crystal & space group & case & lab value & functional & remark & result \\
\hline
YZrIr & P31m & neutral N interstitial, 27-atom cell, from the pure elements & - & PET-OMAD-S (machine-learned potential) & - & formation energy E_f -2.4 eV \\
Fr2RbLuF6 & Fm-3m & (110) surface, 10.2 Å film & - & HISS & - & computed energy band gap 7.7 eV \\
AgCrP₂S₆ & P2/c, monoclinic & point defect Cd_Ag, site fraction 1/4 & - & rVV10 & not the ground state & energy of substitution -0.6 eV \\
CoPS & Pca2₁, orthorhombic & point defect Ni_Co, site fraction 1/8 & undoped CoPS (pyrite-type derivative, tetragonal): band gap 0.4 eV (298 K) & HSE & - & computed largest energy gap near the Fermi level 1.456 eV; computed highest occupied to lowest unoccupied eigenvalue gap 0.000 eV \\
Bi₃AsS₃(010) & P2₁/m, monoclinic & d_slab = 8.2 Å & - & GGA-PBEsol & - & E_vac − E_CBM 4.3 eV \\
NbCo₂B₂(010) & Cmc2₁, orthorhombic & d_slab = 19.0 Å & - & vdW-DF3-opt1 & - & electronic density of states near the Fermi level (within about 0.2 eV) 0.732 states/eV per atom \\
SnGe₂(001) & I4₁/amd, tetragonal & 4.5 Å layer with hydrogen surface passivation & - & GGA-PBEsol & - & surface energy γ relative to the bulk crystal and gas-phase H₂ 0.432 J m-2 \\
Na₂BeGeSe₄ & I4̄, tetragonal & - & - & HSE03 & - & computed energy band gap 2.8 eV \\
Cu3Au-type VPt₃ & - & - & VPt3 (phase not stated): ordered moment 1 μB (for V, 1.7 K, atomically ordered) & HSE & - & electronic density of states near the Fermi level (within about 0.4 eV) 0.494 states/eV per atom; near-EF spin polarization 18.83 %; largest local magnetic moment (spin contribution) 1.865 μ_B \\
SiSn & P63mc & (11-20) surface, 8.4 Å film, hydrogen-capped & - & HSE & - & E_vac − E_CBM 3.0 eV \\
Sc₃SiSe & - & film, in (100) orientation,, around 15 Å in thickness, indices relative to the ordered structure's axes, outermost Sc exchanged for Fe & - & r²SCAN & - & net spin moment 0.0 μB per atom \\
LiSr4Fe3O12 & Im-3m & neutral O vacancy (next to 1 Fe), 40-atom cell & - & PBEsol+DMFT & - & largest long-lived d-shell local moment in the paramagnetic state 3.328 μ_B; largest instantaneous d-electron local moment 3.537 μ_B \\
WMoS4 & Cm & Bi substituting for Mo (site 1 of 2), 1 in 6 & - & r2SCAN+D3(BJ) & - & unit-cell edge length a 5.595 Å; cell parameter along the b axis 3.230 Å; mean dopant–neighbour distance over the 6 closest atoms 2.679 Å; change in average atomic volume 3.553 % \\
InGaZnO₄ & R3m, rhombohedral & point defect Sr_In, site fraction 1/4 & - & r2SCAN+D4 & - & total magnetization of the cell 1 μ_B; largest local magnetic moment (spin contribution) 0.078 μ_B \\
CaNi₂Ga₂ & - & film, in (100) orientation,, thickness of about 8 Å, with substitution of the outermost Ca by Sr & - & HISS & - & computed energy band gap 0.0 eV \\
Ag₃TeSe₄ & Pmn2₁, orthorhombic & - & - & MACE-MPA-0 (machine-learned potential) & - & volume 29 A^3/atom \\
AlB2-type ZrB2 & P6/mmm & Zn substituting for Zr, 1 in 8 & - & mBEEF & doubtful: it includes the strain energy of another functional's geometry & energy of substitution 4.7 eV \\
Zr₄AgZn(110) & P4/mmm, tetragonal & d_slab = 9.2 Å & - & HSE & - & electron work function 4.1 eV \\
Ag₃Ga₂Al₆ & R3̄m, rhombohedral & point defect Nᵢ×, 44-atom simulation cell, with respect to the elemental phases & - & MS-PBEl & doubtful: it includes the strain energy of another functional's geometry & formation energy E_f -1.0 eV \\
MnRu5Ga4 & P4/mmm & (110) surface, 8.4 Å film & - & r²SCAN & doubtful & net spin moment 0.4 μB per atom \\
BaH2TeO2F4 & Pmn21 & Bi substituting for Te, 1 in 4 & - & GGA-PBEsol & - & total magnetization of the cell 1 μ_B; largest local magnetic moment (spin contribution) 0.143 μ_B \\
Y₂Pt₂In₃(100) & C2/m, monoclinic & d_slab = 9.5 Å & - & r2SCAN+SOC & - & E_surf 1.2 J m-2 \\
ZrBrCl & P2₁/m, monoclinic & atomically thin sheet, 1L & - & r2SCAN+D3(BJ) & - & ionization potential 4.6 eV \\
Cs₂N₃Br & P4/mbm, tetragonal & point defect Va_Cs×, periodic cell with 24 atoms & - & revTPSS & - & total magnetization of the cell 1 μ_B; largest local magnetic moment (spin contribution) 0.099 μ_B \\